DFT results

Compound  Symmetry  Case  Functional  Remark  Result
one excess Li atom in hydrogenated a-SiCN at 21 at.% H  -  q = +1, average of the lowest-energy sites of the cells  DFT-r2SCAN  the glass is a bond-switching model; the guest binds to a flaw of the glass in some cells  Bader charge of Li 0.89 e; total spin moment of the cell 0 μB
additional lithium atom in the amorphous Ru50Ta50 matrix  -  relaxation started from the biggest holes in the network, averaged over sites  DFT-r2SCAN  a learned potential made the glass  Bader charge of Li at rest 0.79 e; VB(Li), relaxed site 2.5 Å3; Li magnetic moment at the energy minimum 0.0 μB; nearest-neighbour distance from Li at its equilibrium position 2.32 Å
one additional Li atom in an amorphous SiO2 network carrying one OH group per six Si atoms  -  q = +1, average of the lowest-energy sites of the cells  DFT-r2SCAN  the glass is a bond-switching model  Bader charge of Li 0.92 e; total spin moment of the cell 0 μB
single Li adatom on a defect-free, free-standing h-BN monolayer  -  at its final position after adsorption  r2SCAN+rVV10  -  Bader charge of Li 0.18 e; Li magnetic moment (Hirshfeld) 0.75 μB; total spin moment of the cell 1 μB; d_min(Li–N) 2.41 Å
additional lithium atom in the amorphous Y2Si2O7 matrix  -  q = +1, average of the lowest-energy sites of the cells  DFT-r2SCAN  a learned potential made the glass  Bader charge of Li 0.91 e; total spin moment of the cell 0 μB
IGZO (InGaZnO4)  P2/m  nearest-neighbor Al(Ga)–Li(Zn) pair, Ga and Zn ordered in rows, charge -1, atom: Li with 5 O at 1.95 to 2.47 Å, part of the defect  DFT-r2SCAN  -  ground-state Bader charge of Li 0.86 e
additional lithium atom in the amorphous Ta2N matrix  -  relaxation started from the biggest holes in the network, averaged over sites  DFT-r2SCAN  a learned potential made the glass  Bader charge of Li at rest 0.83 e; VB(Li), relaxed site 2.7 Å3; Li magnetic moment at the energy minimum 0.0 μB; nearest-neighbour distance from Li at its equilibrium position 1.91 Å
Li adatom on free-standing O-doped 1H-WSe2 monolayer (one upper-face Se replaced by O)  -  binding site reached from above the sheet  r2SCAN+rVV10  -  Bader charge of Li 0.92 e; d_min(Li–O) 1.83 Å; d_min(Li–Se) 2.67 Å; d_min(Li–W) 2.85 Å
hafnium mononitride (HfN)  Fm-3m  lithium interstitial migration  DFT-r2SCAN  -  Q_Bader(Li), lowest-energy state 0.79 e; magnetic moment of Li in the lowest-energy state 0.0 μB; defect relaxation volume in the ground state 7.7 Å3; shortest Li–N interatomic distance in the most stable configuration 1.89 Å; shortest Li–Hf interatomic distance in the most stable configuration 2.21 Å
TaSi2  P6222  Li migration by the interstitial mechanism  DFT-r2SCAN  -  Q_Bader(Li), lowest-energy state 0.75 e; magnetic moment of Li in the lowest-energy state 0.0 μB; defect relaxation volume in the ground state 9.4 Å3; shortest Li–Si interatomic distance in the most stable configuration 2.07 Å; shortest Li–Ta interatomic distance in the most stable configuration 2.62 Å
Ta  Im-3m  Li on Ta's site at the top of the slip by 1/2[1-11] on (110)  DFT-r2SCAN  -  Bader charge on Li at the site closest to the fault plane 0.82 e; distance between lithium and its closest atom, for Li on the site nearest the fault plane 2.801 Å; net atomic charge of Li from Bader analysis, far from the fault 0.82 e; distance between Li and its closest neighboring atom, far from the fault 2.849 Å; V_rel (far from the fault) -3.0 Å3
alpha-quartz SiO2  P3221  N on O's site next to interstitial Li, charge 0, atom: Li with 1 N at 1.93 Å, 3 O at 2.00 to 2.02 Å and 2 Si at 2.52 to 2.60 Å, part of the defect  DFT-r2SCAN  -  ground-state Bader charge of Li 0.86 e